Computed values

When rock salt AlN with Sr on 4.17% of the cation sites and Zr on 4.17% of the cation sites (stress-free, one quasi-random Al44Sr2Zr2N48 cell) is calculated with r2SCAN (remark: the same calculation in r2SCAN+rVV10 missed its lab check), the energy referenced to the wurtzite polymorph is 406.2 meV per formula unit. When zinc blende ZnO with Ga on 4.17% of the cation sites and compensating vacancies on 2.08% of the cation sites (stress-free, one quasi-random Zn45Ga2O48 cell) is calculated with LDA (remark: not checked against measurements), the energy referenced to the wurtzite polymorph is 14.3 meV per formula unit. When rs-AlN with 2.08 cation% Li and 4.17 cation% Si (stress-free, one quasi-random Al45Si2LiN48 cell) is calculated with LDA (remark: the same calculation in r2SCAN+rVV10 missed its lab check), the energy referenced to the wurtzite polymorph is 199.3 meV per formula unit. We ran HSE06 on r²SCAN+rVV10 geometries on zinc blende GaN co-doped with 8.33% Zn and 8.33% Ge on the cation sites (stress-free, one quasi-random Ga40Zn4Ge4N48 cell) (remark: not checked against measurements) and found that its energy referenced to the wurtzite polymorph is -2.3 meV per formula unit. We ran LDA on rs-ZnO with 8.33 cation% Li and 8.33 cation% B (stress-free, one quasi-random Zn40Li4B4O48 cell) (remark: the same calculation in r2SCAN+rVV10 missed its lab check) and found that its energy referenced to the wurtzite polymorph is 187.2 meV per formula unit. We ran HSE06 on r²SCAN+rVV10 geometries on rock salt Zn0.67Mg0.33O with S on 4.17% of the anion sites (stress-free, one quasi-random Zn32Mg16O46S2 cell) (remark: the same calculation in r2SCAN+rVV10 missed its lab check) and found that its energy referenced to the wurtzite polymorph is 161.4 meV per formula unit. When layered hexagonal (held flat) GaN with Ca on 8.33% of the cation sites and Sn on 8.33% of the cation sites (stress-free, one quasi-random Ga40Ca4Sn4N48 cell) is calculated with r²SCAN+rVV10 (remark: not checked against measurements), the energy referenced to the wurtzite polymorph is 388.9 meV per formula unit. When zinc blende AlN with Ca on 25% of the cation sites and Sn on 25% of the cation sites (stress-free, one quasi-random Al24Ca12Sn12N48 cell) is calculated with PBEsol (remark: not checked against measurements), the energy referenced to the wurtzite polymorph is 68.1 meV per formula unit. We ran PBEsol on zinc-blende-type AlN alloyed with Y at a cation fraction of 25% (stress-free, one quasi-random Al36Y12N48 cell) (remark: not checked against measurements) and found that its energy referenced to the wurtzite polymorph is -49.8 meV per formula unit. When hafnium- and carbon-doped cubic rocksalt AlN (2.08% of cation sites and 2.08% of anion sites, respectively) (stress-free, one quasi-random Al47HfCN47 cell) is calculated with HSE06 on r²SCAN+rVV10 geometries (remark: the same calculation in r2SCAN+rVV10 missed its lab check), the energy referenced to the wurtzite polymorph is 294.1 meV per formula unit. When zinc blende BeO with Zn on 4.17% of the cation sites (stress-free, one quasi-random Be46Zn2O48 cell) is calculated with r2SCAN (remark: not checked against measurements), the energy referenced to the wurtzite polymorph is 13.3 meV per formula unit. We ran HSE06 on r²SCAN+rVV10 geometries on Zn-substituted BeO in the layered hexagonal phase, kept flat, with Zn at 8.33% cation-site occupancy (stress-free, one quasi-random Be44Zn4O48 cell) (remark: not checked against measurements) and found that its energy referenced to the wurtzite polymorph is 244.8 meV per formula unit. When zinc-blende-type Zn0.67Mg0.33O alloyed with Ca at a cation fraction of 4.17% (stress-free, one quasi-random Zn30Mg16Ca2O48 cell) is calculated with r²SCAN+rVV10 (remark: not checked against measurements), the energy referenced to the wurtzite polymorph is 30.7 meV per formula unit. We ran LDA on zinc blende Al0.67Sc0.33N co-doped with 4.17% Ca and 4.17% Hf on the cation sites (stress-free, one quasi-random Al28Sc16Hf2Ca2N48 cell) (remark: not checked against measurements) and found that its energy referenced to the wurtzite polymorph is 126.2 meV per formula unit. We ran r2SCAN on layered hexagonal (held flat) Al0.75Sc0.25N with C on 4.17% of the anion sites and O on 4.17% of the anion sites (stress-free, one quasi-random Al36Sc12C2N44O2 cell) (remark: not checked against measurements) and found that its energy referenced to the wurtzite polymorph is 122.3 meV per formula unit. We ran HSE06 on r²SCAN+rVV10 geometries on planar-constrained hexagonal h-Zn0.67Mg0.33O doped with In on 8.33% of cation sites and charge-balanced by 4.17% cation vacancies (stress-free, one quasi-random Zn26Mg16In4O48 cell) (remark: not checked against measurements) and found that its energy referenced to the wurtzite polymorph is 8.5 meV per formula unit.